Calculated properties

The 17 O atoms (those within 4 Å of the defect) at an O vacancy holding two H (charge 0; as two H on metals; the missing O was bonded to 1 In and 2 Ga; nearest metals Ga at 2.0 Å, Ga at 2.2 Å, In at 2.3 Å, Ga at 2.8 Å and Ga at 3.5 Å) in amorphous In-Ga-O with In:Ga = 1:2 was studied in r2SCAN (remark: not checked against measurements; a learned potential made the glass), where its average initial-state O 1s core-level binding energy shift relative to the same atoms in the defect-free structure equals 0.00 eV.
Within HSE06, interstitial H next to interstitial O in 4H-SiC (P63mc) (net spin 1 μB at charge 0 and 0 μB at charge -1, in a metastable form at charge 0) (remark: one charge is never the lowest (negative U); from an extrapolated curve; such barriers missed their lab check, and real ones can be far lower) is found to have a ΔEb for hole capture, q = -1 (classical, from potential energy curves along the configuration coordinate) of 0.03 eV.
Within r2SCAN+rVV10, the reaction HCl(g) → HCl(surface, split or whole) on AlN(10-10) with one NH2 on each top Al and one H on each top N, after adsorption of 8.6 HCl per nm² (0.93 nm² supercell) (remark: not checked against measurements; a rebuilt layer, which a real surface needn't reach) is found to have a coverage-averaged reaction energy, 6.5 nm⁻² → this coverage of -1.67 eV.
Within PBEsol, the band of the bend of CH bonded to two C (the 4th highest in wavenumber of 8 such; 2 modes per cell) at the reacting site after the step O-H* + SiPh(OMe)3 → O-SiPh(OMe)2* + MeOH on α-cristobalite SiO2(101) with 4.9 single silanols per nm² (1.6 nm² cell) (remark: not checked against measurements; another conformer than in r2SCAN+rVV10; the product may have lower forms) is found to have an out-of-plane IR intensity per cell of 0.0 km/mol.
Within LAK on r2SCAN geometries, an In atom (neighbours O at 2.10, 2.19, 2.20, 2.21 and 2.37 Å; nearest metal Zn at 3.02 Å; 2.1 Å from the defect) at an O vacancy holding one H (charge 0; as H on metal; the missing O was bonded to 1 In and 3 Zn; nearest metals Zn at 1.6 Å, In at 2.1 Å, Zn at 2.1 Å, Zn at 2.1 Å and Zn at 3.1 Å) in amorphous In-Zn-O with In:Zn = 1:3 (remark: not checked against measurements; a learned potential made the glass; it may ionize in a larger cell; the isotropic part lacks core polarization; this form is never the stable one in HSE06) is found to have an A_iso(¹¹⁵In) of 748 MHz, a principal value of A(¹¹⁵In) with the smallest magnitude of 718 MHz, a principal ¹¹⁵In hyperfine coupling constant of intermediate magnitude of 721 MHz and a ¹¹⁵In hyperfine coupling tensor principal component (largest in magnitude) of 805 MHz.
Within r2SCAN, an O atom (bonded to 2 In and 1 Ga; 2.71 Å from the defect) at interstitial H (charge -1; as H on metal; nearest metals In at 1.8 Å, In at 2.0 Å, Ga at 2.4 Å, Ga at 3.3 Å and Ga at 3.6 Å) in amorphous In-Ga-O with In:Ga = 2:1 (remark: not checked against measurements; a learned potential made the glass; usually not the lowest form at this charge; without the cell's charged background, about 0.2 eV higher per unit of positive charge; with the core hole its sign may differ) is found to have an initial-state O 1s core-level binding energy shift relative to the O average in the defect-free film of 0.20 eV and an initial-state O 1s core-level binding energy shift relative to the same atom in the defect-free structure of -0.23 eV.
Ir(CH2CHCH2)3* → Ir(CH2CHCH2)2* + CH2CHCH2* on Ir(111) precovered with 7.4 O atoms/nm² (supercell area of 1.61 nm²) was studied in RPBE//rev-vdW-DF2 (remark: any barrier to entering the layer is left out), where its energy of the activated complex relative to the reactant in the gas phase equals 0.90 eV.
Within DD-RSH-CAM, K on Zr's site in HfZrO4 (P21) (an ordered alloy) (remark: a charge may not be stable) is found to have a double acceptor level (-1/-2) above Ev of 2.10 eV, a double acceptor level (-1/-2) below Ec of 4.62 eV, a triple acceptor level (-2/-3) above Ev of 2.29 eV and a triple acceptor level (-2/-3) below Ec of 4.43 eV.
aluminum arsenide (F-43m) ((111) biaxial tension, equal in-plane strains, zero out-of-plane normal stress) was studied in r2SCAN, where its through-thickness strain at 12% equibiaxial strain equals -4.5 %, its through-thickness strain at 14% equibiaxial strain equals -5.1 %, its through-thickness strain at 16% equibiaxial strain equals -5.6 %, its through-thickness strain at 18% equibiaxial strain equals -6.1 %, its through-thickness strain at 20% equibiaxial strain equals -6.6 % and its through-thickness strain at 22% equibiaxial strain equals -7.1 %.
The vacancy–Zn complex (V(O)–Zn(Al)) in α-aluminium oxide (charge +2, spin 1/2, about C1 symmetry, nucleus: O with 4 Al at 1.86 to 1.98 Å, 2.69 Å from the atom with the most spin, mean of 2 alike) was studied in HSE06, where its net p-electron spin within the atom's projector augmented-wave sphere equals 0.021 electrons.
the reaction W((CH3)3CN)2(N(CH3)2)2(g) + 6 O2(g) → W(s) + 12 CO(g) + 15 H2(g) + 2 N2(g) was studied in ωB97M(2) with measured sublimation enthalpies (remark: the same calculation in ωB97M-V missed its lab check), where its change in enthalpy on reaction, ΔH, at 298 K equals -10.53 eV.
Within r2SCAN, N vacancy close to the Al0.25Ga0.75N(0001)/Al2O3 interface (4.0 Å into the Al0.25Ga0.75N from interface 1, the Ga face, (0001), of Al0.25Ga0.75N against Al2O3, total charge +1, reaction: the N vacancy + H2 → 2 H on its cations) (remark: one path at one site in one model; the H2 is bound to the site; the start was held apart, and is no minimum; not checked against measurements) is found to have a total-energy change from initial to final state of -1.85 eV.